Computed values

NiPd3Co4 (space group C222) was studied in r²SCAN+rVV10, where its electronic DOS in a window of about ±0.2 eV centered on the Fermi energy equals 0.742 states/eV per atom, its spin polarization P close to the Fermi level equals -67.62 % and its largest local magnetic moment (spin contribution) equals 2.117 μB.

Within optB88-vdW, AgMo3 (space group No. 71) is found to have an electronic DOS in a window of about ±0.2 eV centered on the Fermi energy of 0.834 states/eV per atom and a mean Fermi speed of 3.976 10⁵ m/s.